Calculated properties

formula & symmetry & case & functional & remark & result \\
\hline
Ba2SrCaSeS3 & Pm & - & r²SCAN & - & orientationally averaged effective hole mass (harmonic average) 0.630 m_e; energy of mixing ΔE_mix (reference states: Ba2SrCaSe4 and Ba2SrCaS4, both in space group P2/m) 3.438 meV atom⁻¹ \\
K2SnBr4 & C2/m & - & HSE & - & atomic volume 36.4 A^3/atom \\
CaRuB & P4/nmm & - & PBEsol+DMFT & - & largest lasting magnetic moment of any d shell in the paramagnetic regime 0.082 μ_B; maximum equal-time d-shell moment 1.430 μ_B; mass enhancement m*/m 1.079 \\
CsRbPdS2(010) slab & Imm2 & film thickness 11.0 Å & r2SCAN+SOC & - & E_vac − E_VBM 3.94 eV \\
HfTa3C2 & P-3m1 & substitutional Zr on the Hf site, substitution level 1/6 & GGA-PBEsol & - & electronic density of states near the Fermi level (within about 0.4 eV) 0.526 states/eV per atom \\
RhPtGe2(010) slab & Pmn21 & film thickness 11.1 Å & r2SCAN+SOC & - & computed Eg 0.00 eV \\
SnHg3S4 & I-42m & - & r²SCAN & - & cell parameter a 6.069 Å; length of lattice vector c 12.07 Å; density 6.339 g/cm^3; ⟨dNN⟩ 2.600 Å; shortest interatomic contact 2.574 Å \\
TaWNi12Ga2 & I4/mmm & - & DFT-LDA & doubtful: it includes the strain energy of another functional's geometry & formation energy from the elements -0.33 eV atom⁻¹ \\
Ta2WTiC4 & I-4m2 & - & PBEsol+DMFT & - & largest lasting magnetic moment of any d shell in the paramagnetic regime 0.047 μ_B; maximum equal-time d-shell moment 1.518 μ_B; mass enhancement m*/m 1.025 \\
Zr3RhNi2Ga3 & P-62m & - & GGA-PBEsol & - & bulk elastic modulus 160 GPa \\
BaYBi & I4/mmm & (100) surface, 9.8 Å film & optB88-vdW & - & work function 2.15 eV \\
PtPd8As2 & P-1 & neutral As antisite on the Pd site (next to 3 As, 8 Pd and 1 Pt), 33-atom cell, chemical potentials of the pure elements & r²SCAN & - & energy of formation 0.22 eV \\
Ca6Pt5Au(001) slab & Immm & film thickness 7.3 Å & HSE & doubtful: it includes the strain energy of another functional's geometry & surface energy σ 0.83 J/m2 \\
PdRuF6 & R-3 & Cr substituting for Ru, 1 in 4 & r²SCAN & - & spin polarization around the Fermi energy -30.64 %; maximum site-projected spin moment 2.254 μ_B \\
kesterite-type Cu2ZnGeTe4 & - & - & r²SCAN & - & formation energy from the elements -0.24 eV atom⁻¹ \\
HfRh2Ga & I4/mmm & Ru substituting for Rh, 1 in 16 & BEEF-vdW & - & electronic density of states near the Fermi level (within about 0.4 eV) 0.299 states/eV per atom \\
brownmillerite Sr2In2O5 & - & substitutional P on the O site (site 1 of 3), substitution level 1/20 & evGW@r2SCAN & doubtful & computed largest energy gap near the Fermi level 1.455 eV \\
CoCuIn3(11-20) slab & P3m1 & film thickness 6.6 Å & r²SCAN & - & work function 4.40 eV \\
BaMg5Ga2 & Immm & neutral vacancy on the Mg sublattice (9-fold site), 32-atom cell, chemical potentials of the pure elements & GGA-PBEsol & doubtful & energy of formation 1.34 eV \\
NiAu2 & C2/m & - & MACE-MPA-0 (machine-learned potential) & - & shear modulus (VRH average) 34.30 GPa; Young's modulus (Voigt–Reuss–Hill average) 95.35 GPa; Poisson's ratio (Voigt–Reuss–Hill average) 0.390; longitudinal sound velocity vl (polycrystalline) 3.450 km s⁻¹; transverse sound velocity vt of the polycrystalline aggregate 1.466 km s⁻¹; Debye characteristic temperature from elastic data 197.0 K \\
Cs2HgBr(001) slab & Cmcm & film thickness 5.2 Å & r²SCAN & - & work function 1.71 eV \\
Ta4N5 & I4/m & - & WC & - & electronic density of states near the Fermi level (within about 0.4 eV) 0.199 states/eV per atom \\
Ag3AsO4 & P-43n & Ta substituting for As, 25% Ta & r²SCAN & - & cell parameter a 6.165 Å; average distance from the impurity site to the 4 nearest atoms 1.863 Å; ΔV_atom/V_atom 1.234 % \\
PbCd3Se4 & Pm & - & r²SCAN & - & formation energy from the elements -0.66 eV atom⁻¹ \\